Compound & Symmetry & Case & Theory & Remark & Result & experiment \\
\hline
(01$\bar{1}$2) surface of α-AlF$_3$ at its hexacoordinate site & - & reaction Al* + 3 F* + Hacac(g) → Al vacancy + AlF2(acac)(g) + HF(g) at a top Al atom (originally bonded to 6 F), 1.92 nm² cell & rev-vdW-DF2//r2SCAN+rVV10 & r2SCAN+rVV10 missed its lab check on which materials etch & overall energy of reaction per atom etched 3.78 eV & - \\
alpha-quartz SiO2 & P3221 & B on Si's site next to S on O's site, charge +2, spin 1/2, about C1 symmetry, nucleus: S with 1 O at 1.58 Å and 1 Si at 2.36 Å, part of the defect and with the most spin & DD-PBE0 on HSE06 geometries & the sign means little, as η is near 1 & ³³S quadrupolar coupling constant C$_Q$ -36.0 MHz & - \\
Al-Sc compound Al$_2$Sc & Fd$\bar{3}$m, cubic & freestanding 1.16 nm thick membrane with (110) surface orientation, made, 9 atomic layers, both faces Al-terminated & RPBE on rescaled r2SCAN geometries & this method missed its lab check on elements' work functions & electron work function 4.26 eV & - \\
AlH$_3$I* → AlH$_3$* + I* on D0₂₃-ZrAl$_3$(110), Al-terminated & - & - & rev-vdW-DF2 & this method puts whole depositions too far uphill & ΔE$_r$ (each adsorbed species calculated separately) -0.34 eV & - \\
Mo$_2$C (molybdenum carbide) & Pbcn, orthorhombic & Cd diffusion by exchange with a vacancy, on Mo's site, paired with a vacancy of Mo, axes a < c < b & RPBE on r2SCAN geometries & not checked against measurements & binding energy of the solute–vacancy pair (positive values mean binding) 0.61 eV & - \\
OH-terminated 4H-SiC(0001) with one OH per surface Si & - & reaction O-H* + InMe3 → O-InMe2* + CH4 (first ligand exchange), 0.98 nm² cell & transition-state theory on rev-vdW-DF2//r2SCAN+rVV10 & r2SCAN+rVV10 missed its lab check on barriers; on the hexagonally stacked one of this polytype's two terraces & log10 of the rate constant (s⁻¹) for reaction from the adsorbed state at 300 °C 8.5; log10 of the rate constant (s⁻¹) for reaction from the adsorbed state at 400 °C 9.1 & - \\
F interstitial at the metastable configuration of the coincidence-lattice interface between Al-terminated θ-CuAl$_2$(001) and Ta-terminated WC-type TaN(0001) & - & one solute atom per 1.08 nm², matched at 3:15 surface cells, rotated by 15°, TaN strained by 0.1% and -3.7% & RPBE & the same calculation in r2SCAN missed its lab check; an idealized interface, with no sites tried inside the TaN; the clean interface may be only metastable; the fracture surfaces are metastable; the conductor would break within itself first & change in Griffith work of interfacial separation per solute atom (Rice-Wang, negative if embrittling), solute on the CuAl$_2$ fracture surface -1.14 eV & - \\
MgO (magnesium oxide) & - & B–Na complex ($\mathrm{B_{Mg}}$–$\mathrm{Na_{Mg}}$), in its lowest form at each charge & HSE06 & the supercell may bias an open shell's anisotropy; not checked against measurements & formation energy change ΔE$_{form}$ at the VBM for defect charge -1 and a -1.5% hydrostatic change in cell volume 107 meV; formation energy change ΔE$_{form}$ at the VBM for defect charge -1 and a +1.5% hydrostatic change in cell volume -113 meV; change in defect formation energy at -2% biaxial strain in the (001) plane, most favorable orientation, charge state -1, Fermi level at the VBM 110 meV; change in defect formation energy at -1% strain under uniaxial stress along [110] for charge state -1, most favorable orientation, Fermi level at the VBM -35 meV; change in defect formation energy at +1% strain under uniaxial stress along [110] for charge state -1, most favorable orientation, Fermi level at the VBM -137 meV & - \\
beta-Ga$_2$O$_3$ & C2/m, monoclinic & Li–Si complex ($\mathrm{Li_{Ga}}$–$\mathrm{Si_{Ga}}$), charge 0, spin 1/2, on the Ga site with 4 O at a mean 1.84 Å and the Ga site with 4 O at a mean 1.84 Å, about C1 symmetry, nucleus: O with 3 Ga at 1.85 to 1.99 Å, 2.53 Å from the atom with the most spin & HSE06 & - & p-orbital spin population in the atom's PAW sphere 0.101 electrons & - \\
amorphous oxide of Ga and Zn in the atomic ratio 1:1 & - & O atom (bonded to 3 Ga and 1 Zn; to 3 Ga without the defect; 3.06 Å from the defect) at an O vacancy holding two H (charge 0; as two H on metals; the missing O was bonded to 2 Ga and 1 Zn; nearest metals Ga at 1.8 Å, Ga at 1.9 Å, Zn at 2.4 Å, Zn at 2.6 Å and Ga at 3.4 Å) & r²SCAN & not checked against measurements; a learned potential made the glass; includes a lasting rearrangement of the glass; with the core hole its sign may differ & initial-state ΔBE(O 1s) vs. the O mean in the defect-free film 0.66 eV; defect-induced initial-state shift in the O 1s binding energy of the same atom 0.57 eV & - \\
single Y atom adsorbed on Ta(110) & - & - & transition-state theory on r2SCAN+rVV10 & this method missed its lab check on barriers; only a scale, as the barrier is under 3 kT & jump rate per path along the easiest diffusion direction at 100 °C 9.9e+10 s⁻¹; jump rate per path along the easiest diffusion direction at 250 °C 2.1e+11 s⁻¹; jump rate per path along the easiest diffusion direction at 400 °C 3.3e+11 s⁻¹ & - \\
monoclinic HfO$_2$ & P2$_1$/c, monoclinic & Al–Sc complex ($\mathrm{Al_{Hf}}$–$\mathrm{Sc_{Hf}}$), charge -1, spin 1/2, about C1 symmetry, nucleus: O with 1 Al at 1.87 Å, 1 Hf at 2.12 Å and 1 Sc at 2.76 Å, with the most spin & HSE06 & this charge is never the stable one & p-orbital spin population in the atom's PAW sphere 0.521 electrons & - \\
cubic O$_3$Y$_2$ & Ia$\bar{3}$, cubic & Ca–Ge complex ($\mathrm{Ca_{Y}}$–$\mathrm{Ge_{Y}}$), charge +1, spin 1/2, on the Y site with 6 O at a mean 2.28 Å and the Y site with 6 O at a mean 2.28 Å, about C1 symmetry, nucleus: Ge with 4 O at 1.79 to 1.82 Å, part of the defect, 2.93 Å from the atom with the most spin & HSE06 & - & nuclear quadrupole coupling constant C$_Q$ of ⁷³Ge 21.5 MHz; asymmetry parameter η 0.75; integrated spin magnetization in the atom's Voronoi volume -0.004 electrons; p-orbital spin population in the atom's PAW sphere -0.002 electrons; atomic d spin population ρ$_d$ (PAW sphere) -0.001 electrons & - \\
WF$_6$ on the bare, symmetric-dimer (2×1)-reconstructed diamond(100) surface & - & coverage 0.99 per nm², intact & r2SCAN+rVV10 & a lower magnetic state wasn't used; at best metastable, as a reacted form is lower in r2SCAN+rVV10 & shortest adsorbate-surface W(ads)···C(surf) contact (non-bonded) 3.94 Å; largest adsorption-induced change in W-F bond length 0.009 Å & - \\
NbP (niobium phosphide) & I4$_1$md, tetragonal & NbAs-type structure & GGA-PBEsol & - & unit-cell parameter a 3.322 Å; c-axis lattice parameter 11.289 Å & a = 3.33, c = 11.38 Å (NbAs type) \\
aqueous-phase deprotonation reaction [Co(H$_3$SiO$_4$)(H$_2$O)$_5$]²⁺ → [Co(H$_3$SiO$_4$)(OH)(H$_2$O)$_4$]⁺ + H⁺ & - & ligand, in any protonation state: silicate & ωB97M-V/C-PCM//B3LYP-D4 with no outer waters and a literature proton hydration energy & the same calculation in ωB97M-V/SMD missed its lab check & acid dissociation constant (pKa) at 25 °C -6.3 & - \\
elementary step CH$_3$CH$_2$OH* → CH$_3$CHOH* + H* on Rh(111) precovered with 1.9 cyclopentadienyl groups per nm² & - & 1.57 nm² cell & rev-vdW-DF2 & - & breaking C-H bond distance at the TS 1.54 Å; ν‡ (magnitude of the imaginary frequency, fixed slab) 864 cm^-1; net atomic Bader charges summed over the adsorbate in the transition state -0.03 e; zero-point energy correction to the forward activation energy -0.18 eV & - \\
SiBr$_3$CH$_3$* → SiBr$_2$CH$_3$* + Br* on the Si/Ti-terminated C54-TiSi$_2$(131) surface (lattice parameters a < b < c) & - & - & optB88-vdW//rev-vdW-DF2 & not checked against measurements & ΔE$_r$ (each adsorbed species calculated separately) -2.33 eV & - \\
the reaction SiH3N(CH3)2* → N(CH3)2* + SiH3* on Co/Si-terminated CoSi(100) precovered with 1.3 iPr-amd per nm² & - & 1.56 nm² cell, iPr-amd: N,N'-diisopropylacetamidinate & harmonic transition-state theory on RPBE//rev-vdW-DF2 & it may split as it lands; the program warned about an electronic state; only an estimate, as no saddle converged; may be too fast, as any rise to the separated fragments isn't counted; the reactant is unbound in this method, so this means little & log10 of the forward rate coefficient in s⁻¹ at 200 °C 2.4; log10 of the forward rate coefficient in s⁻¹ at 300 °C 4.3; log10 of the forward rate coefficient in s⁻¹ at 400 °C 5.6 & - \\
m-O$_2$Zr & - & Si–Si complex ($\mathrm{Si_{Zr}}$–$\mathrm{Si_{Zr}}$), charge 0, C1 symmetry, local vibrational mode: the 2nd highest of 3 & PBEsol at r2SCAN's lattice & its lab check passed, but had no case like this & harmonic vibrational frequency (72-site supercell, single k-point) 869 cm^-1 & - \\
InP (indium phosphide) & F$\bar{4}$3m, cubic & (111) surface, 20.5 Å slab, relaxed in the 1×1 cell, cut between atomic planes 2.56 Å apart, with In outermost on one side and P on the other, on the side cut with P outermost, for the In atom 0.73 Å below the outermost atom & r²SCAN & may depend on the slab's thickness & atomic displacement along the outward surface normal from the bulk-truncated position 0.05 Å; lateral displacement relative to the bulk-terminated position 0.00 Å; net Bader charge 0.94 e; d$_{min}$(In-P) 2.519 Å; local magnetic moment 0.00 μ_B & - \\
fluorinated wurtzite ZnO(10-10), with 11.9 F per nm² & - & Cl atom (bonded to 2 Zn of the surface) of reacted BCl3 (split into BCl2 (on O) and Cl (on Zn)), coverage 0.75 per nm² & PBEsol ΔSCF on r2SCAN+rVV10 geometries & not checked against measurements; the surface is metastable, as it has a lower form; other products may be lower & chemical shift ΔE$_b$ of the chlorine 2p3/2 binding energy relative to chlorine bonded to boron in BCl$_3$ vapour -1.23 eV & - \\
O-vacancy defect near the HfO$_2$(100) (orthorhombic)/SiO$_2$ (amorphous) interface & - & 3.0 Å into the orthorhombic HfO2 from interface 1, total charge 0, reaction: among the atoms of the O vacancy + H2, a step that breaks Hf-H and forms Hf-H and Hf-H & HISS & one path at one site in one model; a more direct path may be much lower; a doubtful saddle; no saddle lies above both ends; not checked against measurements & energy at the top of the minimum-energy path relative to the unreacted neutral site and isolated H$_2$ -0.47 eV & - \\
rhombohedral BaO$_3$Ti & - & Sc replacing Ba & r²SCAN & this charge state isn't settled & shortest Sc–O separation, defect charge 0 2.07 Å; off-center displacement of Sc (charge state 0) 0.87 Å & - \\